{"compound": "Li6LaYP4", "space_group": "P2/m", "method": "DFT (PBE)", "calculated band gap [eV]": 0.4}
{"compound": "AgBiCr2O8", "space_group": "I-4", "system": "sheared by +5.4% between the [100] and [001] axes", "method": "SCAN", "calculated band gap [eV]": 1.4}
{"compound": "MgZr2O5", "space_group": "Cmcm", "method": "HSE06@PBE", "calculated band gap [eV]": 6.4}
{"compound": "InI", "space_group": "Cmcm", "method": "HSE06@PBE", "calculated band gap [eV]": 1.7}
{"compound": "Ta2Nb5VN8", "space_group": "P3m1", "system": "at a pressure of 9 GPa", "method": "r2SCAN meta-GGA", "calculated band gap [eV]": 0.0}
{"compound": "wurtzite AlN", "space_group": "P63mc", "method": "B3LYP", "calculated band gap [eV]": 6.0, "measured": "band gap = 6.2 eV (2H, 300 K)"}
{"compound": "ordered In0.5Ga0.5FeO3", "space_group": "P-3m1", "system": "AFM stacking of FM (0001) layers", "method": "DFT (PBEsol)", "calculated band gap [eV]": 0.0}
{"compound": "HfSn2SiO8", "space_group": "Cmmm", "system": "+3% biaxial strain in the (001) plane, other dimensions held", "method": "revTPSS", "calculated band gap [eV]": 1.7}
{"compound": "NaZn2", "space_group": "P6/mmm", "system": "at 4 GPa", "method": "DFT-LDA", "calculated band gap [eV]": 0.0}
{"compound": "ZrSiSe", "space_group": "P4/nmm", "method": "HSE06 hybrid DFT", "calculated band gap [eV]": 0.0}
{"compound": "Mo2Pt4NiSi5", "space_group": "Pm", "system": "uniaxially strained by +1% along [001]", "method": "DFT (PBEsol)", "calculated band gap [eV]": 0.0}
{"compound": "ordered Nb1.5Ta1.5Al", "space_group": "Pmm2", "system": "in the unit cell of Nb3Mo3Al2", "method": "DFT (PBE)", "calculated band gap [eV]": 0.0}